Calculated properties

The reaction O-H* + SiH2(NEt2)2 → O-SiH(NEt2)2* + H2 (SiH2(NEt2)2 = bis(diethylamino)silane) on a-SiO₂ with a surface OH coverage of 4.1 per nm² (1.45 nm² cell, gas at 10 Pa) was studied in transition-state theory on optB88-vdW//r2SCAN+rVV10 (remark: r2SCAN+rVV10 missed its lab check on sticking probabilities; one patch of a glass that a learned potential made; the adsorbed and transition states count from slightly different forms of the surface; the slab has a lower form; with estimated vibrations), where its log10(r_net / s⁻¹) per site at 150 °C, competing reactions neglected equals -5.7, its log10(r_net / s⁻¹) per site at 250 °C, competing reactions neglected equals -4.5, its log10(r_net / s⁻¹) per site at 350 °C, competing reactions neglected equals -4.4 and its log10(r_net / s⁻¹) per site at 450 °C, competing reactions neglected equals -4.4.